Computed values

r2SCAN+rVV10 gives a free-standing (101) film of 12 cation layers cut from polar orthorhombic (Pca21) Hf0.5Zr0.5O2 (polar axis c, Hf and Zr in alternate planes, 1×2 cell, with 1 × (O²⁻ added on the positive face and O²⁻ taken off on the negative face) per 74 Å² cell) (remark: not checked against measurements) a surface energy (mean of both faces) of 2.07 J m-2, an energy difference E − Em (m: bulk monoclinic P21/c phase) of 434.5 meV per cation, an energy of the parent bulk crystal relative to the bulk monoclinic (P21/c) phase of 38.7 meV per cation, a ΔE per added surface charge pair vs. the bare slab (ΔE < 0 is favorable) of -2.379 eV, a vacuum level step across the film (positive-polarization side minus negative-polarization side) of 0.95 eV and an ionisation energy change ΔIE from the bare film (bulk band-edge reference, two-face average) of 0.06 eV.
one-shot HSE06 on r2SCAN+rVV10 orbitals and geometries gives a free-standing (110) film of 12 cation layers cut from rock salt (Fm-3m) ZnO (bare) (remark: not checked against measurements) a surface energy (mean of both faces) of 1.63 J m-2, a relative energy (bulk P63mc wurtzite taken as zero) of 474.4 meV per cation and an energy of the crystal that it was cut from relative to the bulk wurtzite (P63mc) phase of 256.7 meV per cation.
one-shot HSE06 on r2SCAN+rVV10 orbitals and geometries predicts that an unsupported (010) nanosheet comprising 6 cationic layers of m-HfO2 (P21/c) (F substituted for O at 2 F per O, 1 O replaced per 26 Å² on each face) (remark: not checked against measurements) has a surface energy (mean of both faces, relative to the crystal and free HF and H2O at 0 K) of 0.26 J m-2, an energy above the monoclinic bulk (space group P21/c), with HF and H2O referenced to the free molecules at 0 K of 69.8 meV per cation, a total-energy change per oxygen atom of the bare film replaced by 2 F, with uptake of HF and release of H2O (exothermic if negative) of -1.937 eV and an ionisation energy change ΔIE from the bare film (bulk band-edge reference, two-face average) of 0.05 eV.
r2SCAN on r2SCAN+rVV10 geometries predicts that a free-standing ZrO2 slab (parent phase: tetragonal P42/nmc, orientation: (001), cation layers: 5) (pristine surface, indexed using lattice parameters 3.6, 3.6 and 5.2 Å) (remark: not checked against measurements) has a surface energy (mean of both faces) of 1.38 J m-2, an energy difference E − Em (m: bulk monoclinic P21/c phase) of 524.1 meV per cation, an energy of the parent bulk crystal relative to the bulk monoclinic (P21/c) phase of 79.8 meV per cation and a vacuum-level difference ΔE_vac between the two sides (absolute value) of 0.01 eV.
LDA on r2SCAN+rVV10 geometries predicts that a freestanding (10-10)-oriented film of wurtzite GaN (P63mc, 6 cation layers thick) (clean film held at +2% biaxial lattice strain) (remark: not checked against measurements) has a surface energy (mean of both faces, relative to the equally strained crystal) of 1.73 J m-2, an energy relative to the bulk wurtzite (P63mc) phase without strain of 351.8 meV per cation, an energy of the equally strained crystal that it was cut from relative to the bulk wurtzite (P63mc) phase without strain of 41.7 meV per cation and a vacuum-level difference ΔE_vac between the two sides (absolute value) of 0.01 eV.
LDA on rescaled PBEsol geometries gives a (335) slab of NiSi2 (CaF₂ structure, non-reconstructed, cut off-axis from (111), complete Si–Ni–Si sandwich atop each terrace, step-edge termination with the next-to-lowest PBEsol energy midway between the Si-rich and Ni-rich limits, fewest neighbors on Si (5), 1 more Si per edge repeat than bulk and terraces account for) (remark: not checked against measurements) a surface energy (chemical potentials midway between the pure elements' limits) of 1.57 J m-2.
r2SCAN+rVV10//rev-vdW-DF2 predicts that a (001) slab of orthorhombic NiSi (#62) (outer planes as cut: Ni/Si/Si/Ni at depths of 0.0/0.6/1.5/2.1 Å, axes: 5.2 × 3.4 × 5.6 Å) (remark: not checked against measurements) has a surface energy of 2.84 J m-2.
LDA on r2SCAN+rVV10 geometries predicts that a freestanding (001)-oriented film of θ-phase Al2O3 (C2/m, 6 cation layers thick) (2×1 slab with HF adsorbed on both sides, 3 per 34 Å² on each, indexed to a 11.8 × 2.9 × 5.6 Å cell) (remark: not checked against measurements) has a surface energy (mean of both faces, relative to the crystal and free HF at 0 K) of -1.24 J m-2, a ΔE vs. bulk α phase (R-3c) + free HF at 0 K of -92.4 meV per cation, an energy of the crystal that it was cut from relative to the bulk α (corundum, R-3c) phase of 127.8 meV per cation and a ΔE_ads per HF vs. the bare slab (exothermic if negative) of -2.758 eV.
one-shot HSE06 on r2SCAN+rVV10 orbitals and geometries gives an isolated slab of 6 cation layers cleaved from bulk brookite TiO2 parallel to (100) (indexed in a 9.2 × 5.4 × 5.1 Å basis, double-sided NH3 adsorption, 1 per side per 28 Å² cell) (remark: not checked against measurements) a surface energy (mean of both faces, relative to the crystal and free NH3 at 0 K) of 0.28 J m-2 and a ΔE_ads per NH3 vs. the bare slab (exothermic if negative) of -1.208 eV.
RPBE on rescaled PBEsol geometries gives a (335) slab of CoSi2 (fluorite-type, no reconstruction, stepped surface with (111) terraces ending in a full Si-Co-Si layer, edge termination ranked most stable by PBEsol at the midpoint of the chemical potential range, minimum coordination number 5 (on Si), 1 extra Si atom per period with respect to the crystal and its terraces) (remark: not checked against measurements) a surface energy (chemical potentials midway between the pure elements' limits) of 1.58 J m-2.
one-shot HSE06 on r2SCAN+rVV10 orbitals and geometries predicts that a free-standing rock-salt (Fm-3m) MgO(110) slab with 10 cation layers (2×2 in-plane cell, uptake of 5 H2O per face per 50 Å²) (remark: the same calculation in r2SCAN+rVV10 missed its lab check) has a surface energy (mean of both faces, relative to the crystal and free H2O at 0 K) of -0.48 J m-2 and a ΔE_ads per H2O vs. the bare slab (exothermic if negative) of -1.790 eV.
GGA-PBEsol predicts that a (430) slab of cubic AlRu (#221) (vicinal of (110), no reconstruction, 2nd-lowest-energy step termination at mid-range μ in PBEsol, lowest CN = 8 (Ru), Al step excess of −0.5 atoms per period over bulk and terrace contributions) (remark: not checked against measurements) has a surface energy (chemical potentials midway between the pure elements' limits) of 2.98 J m-2.